AsPTa2, slab cut parallel to the (010) plane, thickness ≈ 8 Å, indexed as {100} in the underlying tetragonal cell, Ge substituted for the outermost As | rev-vdW-DF2 | mean density of states in a window of roughly ±0.2 eV centred on EF 0.621 states/eV per atom
(110)-oriented antifluorite disodium selenide surface, 9.7 Å thick | PBE | theoretical band gap 2.01 eV
BaO6PbTi2 (I4mm), In_Ti defect, 1/6 substitution | r2SCAN (remark: doubtful: it includes the strain energy of another functional's geometry) | substitution energy 6.74 eV
baddeleyite (zirconium(IV) oxide), V_O^{×} defect (3-fold site), 24-atom host supercell, Zr-rich regime | optB88-vdW (remark: doubtful: it includes the strain energy of another functional's geometry) | defect formation enthalpy ΔHf 0.98 eV
Al2AsInP2 (Imm2), Sn_In defect, 1/5 substitution | PBEsol | substitution energy 1.05 eV
cassiterite (tin(IV) oxide), (100) surface, 11.9 Å thick | r2SCAN (remark: doubtful: it includes the strain energy of another functional's geometry) | specific surface energy 1.48 J/m²
Al2Cu (P-3m1), neutral H interstitial, under +2% of biaxial strain in the (0001) plane ({111} on the underlying cubic axes), 27-atom cell | PBE | mean density of states in a window of roughly ±0.4 eV centred on EF 0.274 states/eV per atom
BN2Sc (C2/m) | PBEsol | mean density of states in a window of roughly ±0.2 eV centred on EF 0.134 states/eV per atom
beta-sodium tetrathioantimonate | r2SCAN | a-axis length 7.177 Å | ρ 2.865 g/cm^3 | mean NN distance 2.570 Å | mean nearest-neighbour (NN) distance of sodium for a coordination number of 4 2.943 Å [experimental value: a = 7.191 Å (cubic)]
Bi3Cl12Y (Im-3m) | PET-MAD-S 1.6 (machine-learned potential) (remark: doubtful: the cell and its end members may not have kept one structure) | excess enthalpy over a mechanical mixture of Pm-3m BiCl3 and Pm-3m YCl3 3.094 meV atom⁻¹
(010)-oriented MoO4W surface (Cmmm), 3.5 Å thick | PBE | mean density of states in a window of roughly ±0.2 eV centred on EF 0.758 states/eV per atom
ZrSnSe2Te2 (Pm), sheet, 2 layers | PBE+D3(BJ) | mean density of states in a window of roughly ±0.2 eV centred on EF 0.269 states/eV per atom